Calculated properties

clean cobalt (0001) surface, HfCl4 adsorbed on a full inhibitor layer of butanethiol (bound by BuSH → C4H9S* + ½ H2; 6.1 per nm²), lateral cell area: 1.47 nm² by rev-vdW-DF2//r2SCAN+rVV10 (remark: not checked against measurements) -> molecular adsorption energy (negative if bound) -0.25 eV
β-silicon nitride (space group P6<sub>3</sub>/m), interstitial B atom by r2SCAN with HSE06 band edges (remark: a lower state may be missing; the guest may have taken a host atom's site; an unsure finite-size correction; the host's gap may be too narrow) -> transition level above valence band (0/-3) 4.21 eV, transition level below conduction band (0/-3) 1.55 eV
hydrogen-terminated Si(001)-2×1 surface with one phosphorus atom on the nearest equivalent top-layer site that is not bonded to the reacting site, reaction H* + H* → H2(g) (recombinative desorption) at neighbouring atoms of two dimers in one row (Si-H and Si-H), P site unoccupied by H, 2.36 nm² periodic cell by r2SCAN+rVV10 (remark: this method missed its lab check on barriers) -> activation barrier 2.34 eV, reverse barrier (from the adsorbed products) 0.08 eV, overall barrier (largest rise from any state to a later one, desorption included) 2.34 eV
IrH on Ir(111) by r2SCAN+rVV10//rev-vdW-DF2 (remark: the same calculation in rev-vdW-DF2 missed its lab check) -> formation energy (against Ir(s) and H2(g)) 1.24 eV
In-doped wurtzite AlN with In on 8.33% of cation sites, (0001) film, -3% epitaxial strain, one Al<sub>44</sub>In<sub>4</sub>N<sub>48</sub> SQS supercell by GGA-PBEsol (remark: not checked against measurements) -> lattice constant a 3.052 Å, lattice constant c 5.135 Å
amorphous Al<sub>2</sub>O<sub>3</sub> with 7.2 OH/nm², reaction C6H6O3P* + H* → C6H6 + HO3P* at a full inhibitor layer of phenylphosphonic acid (bound by PhPO3H2 + OH* → PC6H6O3* + H2O; 3.6 per nm²), lateral cell area: 1.11 nm² by r2SCAN+rVV10 (remark: one patch of a glass that a learned potential made; the slab has a lower form) -> Bader charge of the reacting O atom at the transition state -1.50 e, Bader charge of the reacting H atom at the transition state 0.49 e, Bader charge of the reacting P atom at the transition state 3.64 e, Bader charge of the reacting C atom at the transition state -0.45 e
baddeleyite-type hafnium dioxide, F substituting for O paired with an interstitial N atom, charge +1, spin 1/2, on the O site with 3 Hf at a mean 2.08 Å, about C1 symmetry, nucleus: O with 4 Hf at 2.13 to 2.27 Å, 2.77 Å from the atom with the most spin by PBEsol on HSE06 geometries (remark: this charge is never the stable one) -> isotropic ¹⁷O hyperfine coupling a -13.6 MHz, axial ¹⁷O hyperfine coupling b (A∥ = a + 2b) -5.21 MHz, quadrupole coupling eQVzz/h of ¹⁷O -0.83 MHz, net spin on the atom (in its Voronoi cell) 0.034 electrons
Gd-doped wurtzite AlN with Gd on 8.33% of cation sites, (0001)-oriented film at -2% biaxial strain, single Al<sub>44</sub>Gd<sub>4</sub>N<sub>48</sub> special quasirandom structure, lowest unconstrained polarization-switching path found for 48 formula units by r2SCAN+rVV10 (remark: not checked against measurements) -> switching barrier 72.0 meV per formula unit
non-crystalline Ga-Zn oxide of metal composition Ga:Zn = 5:1, Ga atom (neighbours O at 1.81, 1.83, 1.85 and 1.86 Å; nearest metal Zn at 2.83 Å; 2.97 Å from the defect) at interstitial H (charge 0; as H on metal; nearest metals Zn at 1.9 Å, Ga at 2.2 Å, Ga at 2.8 Å, Ga at 2.9 Å and Ga at 3.0 Å) by r²SCAN (remark: a learned potential made the glass; this form is never the stable one in HSE06) -> net s spin on the atom (in its PAW sphere) -0.001 electrons, net p spin on the atom (in its PAW sphere) -0.001 electrons, net d spin on the atom (in its PAW sphere) 0.001 electrons
single silicon adatom on the silicon/zirconium-terminated (211) face of CuAl<sub>2</sub>-structured Zr<sub>2</sub>Si, bulk-terminated, minimum-surface-energy termination by GGA-PBEsol (remark: the same calculation in r2SCAN missed its lab check on pure metals' adatoms; this ideal face wouldn't be stable in equilibrium; the path runs obliquely to this direction) -> migration barrier (along [-111]) 1.73 eV, migration barrier (across [-111]) 1.73 eV
a-InGaZnO<sub>4</sub>, Ga atom (bonded to 5 O at 1.85 to 2.12 Å), pristine, quenched model 3 by r2SCAN with semicore states (remark: such values missed their lab check; a learned potential made the glass) -> quadrupole coupling C_Q of ⁷¹Ga 17.5 MHz
single bromine atom substituted into the tungsten lattice 2.2 Å beneath the (110) face by rev-vdW-DF2 -> height of Br above the clean surface's top atoms -1.85 Å, displacement of Br from the lattice site 0.31 Å, distance from Br to the nearest W 2.53 Å, Bader charge of Br -0.56 e, largest displacement of a host atom 0.12 Å
C15 CaAl<sub>2</sub>, J ∥ [1-10] on (110), single crystal, Fuchs-Sondheimer-type diffuse surfaces with p = 0 by r2SCAN + a Boltzmann size-effect model (remark: not checked against measurements; its bulk resistivity comes from a calculation that missed its lab check) -> thin-film resistivity at 295 K (5 nm thick) 17.7 μΩ cm, thin-film resistivity at 295 K (10 nm thick) 14.1 μΩ cm, thin-film resistivity at 295 K (20 nm thick) 12.0 μΩ cm
gas-phase reaction Al(iPr-amd)(CH3)2 → Al(CH3)3 + CH3CH(CH3)NCNCH(CH3)CH3, iPr-amd: N,N'-diisopropylacetamidinate by ωB97M(2)//PBE0-D3(BJ) (remark: the same calculation in ωB97M-V missed its lab check on main-group barriers; the saddle lies below the separated products; a bond opens before this saddle, over an unknown barrier) -> activation enthalpy at 298 K (one step) 252.8 kJ/mol
Si(100)-(2×1):Cl with one Cl on each dimer atom, etch step H(g) → H (on its neighbour Si), with the surface's Si-Si parted (the first reaction of H• near the Si-Si back bond of (*Si)2(*SiCl)SiCl), lateral cell area of 1.18 nm² by transition-state theory on HSE06-D3(BJ)//r2SCAN+rVV10 (remark: this method missed its lab check on barriers; a lower path may exist; another bond may react more easily; semilocal DFT tends to lower or remove radicals' barriers; the saddle may be that of another motion) -> log10 of the rate of crossing the barrier in s⁻¹ (from the gas at 1 Torr, per free site, 25 °C) 4.4, log10 of the rate of crossing the barrier in s⁻¹ (from the gas at 1 Torr, per free site, 250 °C) 4.8, log10 of the rate of crossing the barrier in s⁻¹ (from the gas at 1 Torr, per free site, 600 °C) 5.0
gas-phase dissociative electron attachment e⁻ + Ta(NMe2)3 → Ta(NMe2)2⁻ + NMe2 by ωB97M-V//ωB97X-D3(BJ) (remark: not checked against measurements) -> thermochemical threshold energy at 0 K 3.58 eV